Calculated properties

GGA-PBEsol gives polar o-Hf0.5Zr0.5O2 co-doped with cation-site La (6.25%) and anion-site H (3.12%) (cell and ions relaxed to zero stress, single Hf15Zr15La2O62H2 SQS cell) (remark: not checked against measurements) a lattice constant a of 5.265 Å, a b-axis lattice constant of 5.064 Å and a lattice parameter c of 5.092 Å.